Simulation summary

ωB97M-V with measured sublimation enthalpies run on reaction Co(EtCp)2(g) + 5 H2(g) → Co(s) + 7 C2H4(g) (remark: this method missed its lab check) finished: reaction enthalpy at 298 K = 1.45 eV
ωB97M-V with measured sublimation enthalpies run on reaction Rh(cod)Cp(g) + 35/2 HCHO(g) → Rh(s) + 35/2 CO(g) + 13 CH4(g), cod: 1,5-cyclooctadiene (remark: this method missed its lab check) finished: reaction enthalpy at 298 K = -12.79 eV
ωB97M-V with measured sublimation enthalpies and rev-vdW-DF2's formation energy of the solid run on reaction RhH(PF3)4(g) + AlI3(g) + H2(g) → RhAl(s) + 4 PF3(g) + 3 HI(g) (remark: this method missed its lab check) finished: reaction enthalpy at 298 K = 2.14 eV
ωB97M-V with measured sublimation enthalpies run on conversion of one IrF6(g) with 3 CH3CH(CH3)OH(g) to Ir(s), releasing 3 CH3C(CH2)OH(g) and 6 HF(g) (remark: this method missed its lab check) finished: reaction enthalpy at 298 K = -4.14 eV
CCSD(T) with measured sublimation enthalpies and rev-vdW-DF2's formation energy of the solid run on reaction Ni(acac)2(g) + 3 H2(g) + 2 SiH4(g) → NiSi2(s) + 5 C2H4(g) + 4 H2O(g), acac: acetylacetonate finished: reaction enthalpy at 298 K = -1.31 eV
CCSD(T) with measured sublimation enthalpies and rev-vdW-DF2's formation energy of the solid run on reaction RuCp2(g) + SiCl4(g) + 7 H2(g) → RuSi(s) + 5 C2H4(g) + 4 HCl(g) finished: reaction enthalpy at 298 K = 2.00 eV
CCSD(T) with measured sublimation enthalpies run on the reaction MoO2I2(g) + 3/2 Si2H6(g) → Mo(s) + SiI2(g) + 2 SiO(g) + 9/2 H2(g) finished: reaction enthalpy at 298 K = 1.91 eV
ωB97M(2) with measured sublimation enthalpies run on reaction TaF5(g) + 5 AlCl3(g) + 5/2 H2(g) → Ta(s) + 5 AlCl2F(g) + 5 HCl(g) (remark: the same calculation in ωB97M-V missed its lab check) finished: reaction enthalpy at 298 K = 4.03 eV
CCSD(T) with measured sublimation enthalpies and rev-vdW-DF2's formation energy of the solid run on the reaction Ni(tmeda)Cl2(g) + 2 SiH2Cl2(g) → NiSi(s) + tmeda(g) + SiCl2(g) + 4 HCl(g), tmeda: tetramethylethylenediamine finished: reaction enthalpy at 298 K = 3.30 eV
ωB97M-V with measured sublimation enthalpies and rev-vdW-DF2's formation energy of the solid run on reaction Pt(CH3)3Cp(g) + SiH4(g) → PtSi(s) + CpH(g) + 3/2 C2H4(g) + 3 H2(g) (remark: this method missed its lab check) finished: reaction enthalpy at 298 K = -1.98 eV
CCSD(T) with measured sublimation enthalpies and rev-vdW-DF2's formation energy of the solid run on the reaction Ta(CH3O)5(g) + 2 SiH3CH3(g) → TaSi2(s) + 5 CO(g) + 19/2 H2(g) + 2 CH4(g) finished: reaction enthalpy at 298 K = 6.39 eV
ωB97M(2) with measured sublimation enthalpies and rev-vdW-DF2's formation energy of the solid run on reaction 3/2 [RhCl(CO)2]2(g) + 11 SiH3Cl(g) → Rh3Si4(s) + 7 SiCl2(g) + 6 CO(g) + 33/2 H2(g) (remark: the same calculation in ωB97M-V missed its lab check) finished: reaction enthalpy at 298 K = 5.62 eV
CCSD(T) with measured sublimation enthalpies and rev-vdW-DF2's formation energy of the solid run on reaction 3 MoH2Cp2(g) + 4/3 SiH3Cl(g) → Mo3Si(s) + 1/3 SiCl4(g) + 6 CpH(g) + 2 H2(g) finished: reaction enthalpy at 298 K = -1.74 eV
ωB97M-V with measured sublimation enthalpies and rev-vdW-DF2's formation energy of the solid run on reaction 2 Co(acac)3(g) + 9 Al(CH3)3(g) → Co2Al9(s) + 1/2 CH3CHCH2(g) + 27/2 C2H4(g) + 12 CO(g) + 33/2 CH4(g), acac: acetylacetonate (remark: this method missed its lab check) finished: reaction enthalpy at 298 K = 7.93 eV
ωB97M-V with measured sublimation enthalpies run on reaction Ru(cymene)(tmm)(g) + 14 (CH3)2NNH2(g) → Ru(s) + 14 CH3NCH2(g) + 14 HCN(g) + 24 H2(g), cymene: p-cymene, tmm: trimethylenemethane (remark: this method missed its lab check) finished: reaction enthalpy at 298 K = 19.49 eV
ωB97M(2) with measured sublimation enthalpies and rev-vdW-DF2's formation energy of the solid run on the reaction 2 MoOCl4(g) + 14/3 SiH3Cl(g) → MoSi2(s) + MoO2Cl2(g) + 8/3 SiCl4(g) + 7 H2(g) (remark: the same calculation in ωB97M-V missed its lab check) finished: reaction enthalpy at 298 K = -7.29 eV
CCSD(T) with measured sublimation enthalpies and rev-vdW-DF2's formation energy of the solid run on reaction 7 Al(CH3CH(CH2)CH3)3(g) + TiF4(g) → Al3Ti(s) + 4 Al(CH3CH(CH2)CH3)2F(g) + 13 CH3C(CH2)CH3(g) + 13/2 H2(g) finished: reaction enthalpy at 298 K = 5.94 eV
ωB97M(2) with measured sublimation enthalpies run on reaction NiCl2(g) + H2(g) → Ni(s) + 2 HCl(g) (remark: the same calculation in ωB97M-V missed its lab check) finished: reaction enthalpy at 298 K = -1.04 eV
ωB97M-V with measured sublimation enthalpies and rev-vdW-DF2's formation energy of the solid run on reaction IrH(PF3)4(g) + 5/2 [AlI3]2(g) + 13 H2(g) → IrAl(s) + 4 AlF3(g) + 4 PH3(g) + 15 HI(g) (remark: this method missed its lab check) finished: reaction enthalpy at 298 K = 7.80 eV
CCSD(T) with measured sublimation enthalpies and rev-vdW-DF2's formation energy of the solid run on reaction Ru(EtCp)2(g) + [Al(CH3)2Cl]2(g) → RuAl(s) + Al(CH3)Cl2(g) + 2.12 cyclo[C(CHCH3)CHCHCHCH](g) + 7/10 H2(g) + 2.16 CH4(g) finished: reaction enthalpy at 298 K = 2.15 eV
ωB97M(2) with measured sublimation enthalpies and rev-vdW-DF2's formation energy of the solid run on reaction Ni(CH2CHCH2)Cp(g) + 3 AlH3(N(CH3)3)(g) → NiAl3(s) + 3/2 CpH(g) + 3 N(CH3)3(g) + 4 H2(g) + 1/2 CH4(g) (remark: the same calculation in ωB97M-V missed its lab check) finished: reaction enthalpy at 298 K = -0.59 eV
ωB97M-V with measured sublimation enthalpies and rev-vdW-DF2's formation energy of the solid run on reaction 3 [AlH(CH3)2]2(g) + 1/2 [ScCl3]2(g) → Al3Sc(s) + 3 Al(CH3)2Cl(g) + 6 CH4(g) (remark: this method missed its lab check) finished: reaction enthalpy at 298 K = -1.92 eV
ωB97M-V with measured sublimation enthalpies and rev-vdW-DF2's formation energy of the solid run on reaction 2 Ni(CH2CHCH2)2(g) + 3 Al(CH3)3(g) → Ni2Al3(s) + 21/2 C2H2(g) + 13 H2(g) (remark: this method missed its lab check) finished: reaction enthalpy at 298 K = 19.95 eV
ωB97M(2) with measured sublimation enthalpies and rev-vdW-DF2's formation energy of the solid run on reaction Co(Me-amd)2(g) + 6 SiH2Cl2(g) → CoSi2(s) + 2 CH3NC(CH3)NCH2(g) + 4 SiHCl3(g) + 5 H2(g), Me-amd: N,N'-dimethylacetamidinate (remark: the same calculation in ωB97M-V missed its lab check) finished: reaction enthalpy at 298 K = -0.22 eV
ωB97M-V with measured sublimation enthalpies and rev-vdW-DF2's formation energy of the solid run on the reaction NbI5(g) + 2 SiCl4(g) + 13/2 H2(g) → NbSi2(s) + 8 HCl(g) + 5 HI(g) (remark: this method missed its lab check) finished: reaction enthalpy at 298 K = 6.04 eV
ωB97M-V with measured sublimation enthalpies and rev-vdW-DF2's formation energy of the solid run on reaction Co(Me-amd)2(g) + AlI3(g) → CoAl(s) + 2 CH3CN(g) + 2 HCN(g) + H2(g) + 3/2 I2(g) + 2 CH4(g), Me-amd: N,N'-dimethylacetamidinate (remark: this method missed its lab check) finished: reaction enthalpy at 298 K = 3.34 eV